According to HSE06, Ba4Te3Se in Im-3m (remark: doubtful: the cell and its end members may not have kept one structure) has an alloy formation enthalpy from the Pm-3m parent compounds BaTe and BaSe of 24.05 meV per atom. At the HSE06 level, Mn replacing Ta in trirutile-type nickel tantalate (1/8 substitution) (remark: doubtful: it includes the strain energy of another functional's geometry) shows a substitutional energy of 7.4 eV. At the rVV10 level, a sheet of HfSn3S4Se4 in Cm (1 layer) (remark: doubtful) shows an electron affinity of 6.0 eV. According to TM, Sr2Pd3 in Cmce (remark: doubtful: it includes the strain energy of another functional's geometry) has a formation energy per atom of -0.5 eV/atom. According to PBEsol, a neutral S vacancy (site 2 of 2) in Pb2CdS3 in Immm (30-atom cell, from the pure elements) has a formation energy E_f of 2.2 eV. According to SOGGA, a Fe6ZrGe4(0001) slab in R-3m (19.7 Å thin film) (remark: not the ground state; doubtful: it includes the strain energy of another functional's geometry) has a surface formation energy of 1.9 J/m2. At the BEEF-vdW level, Au2SiSb5Se6 in P1 (intermediate pair) shows a DOS within ~0.4 eV of EF of 0.323 states/eV per atom. At the HSE06 level, P replacing N (site 4 of 5) in RbCN5O2 in P1 (1/20 substitution) (remark: doubtful) shows a substitutional energy of -4.7 eV. According to rVV10, Zr2TaSe6 in C2/m (remark: without LO-TO splitting) has a highest Γ-point phonon frequency of 245 cm^-1. According to PBEsol+SOC, a BaWFeP2(100) slab in I-4m2 (5.8 Å thin film) has a work function φ of 3.5 eV. At the PBEsol level, ZrNiGe2 in P4/nmm shows a DOS within ~0.4 eV of EF of 0.635 states/eV per atom. At the HSEsol level, a (10-10) thin film of MgSc3In2 (parent-cubic {211} orientation, thickness of about 9 Å, with replacement of the outermost indium by gallium) shows a work function φ of 3.6 eV.